- ScTaTiFe3 in I4/mmm: DFT (r2SCAN) volume 13.8 Å³ per atom
- ZrS2 in #166, -0.5% biaxial strain in the (0001) plane: PET-OMAD-S+D3(BJ) (machine-learned potential) volume 20.5 Å³ per atom
- GaAlSSe2 in #9: DFT (LDA) volume 22.7 Å³ per atom
- ordered In0.5Al0.5P0.25Sb0.75 in #160: PET-OMAD-S (machine-learned potential) volume 29.3 Å³ per atom
- IrRh3 in #47: DFT (r2SCAN) volume 13.8 Å³ per atom
- KHS in #11, +2.4% biaxial strain in the (001) plane: PET-OMAD-S (machine-learned potential) volume 23.2 Å³ per atom
- RhPSe in #198: HSEsol+SOC volume 15.8 Å³ per atom
- Ba3Ti2O7 in #42: rev-vdW-DF2 volume 14.7 Å³ per atom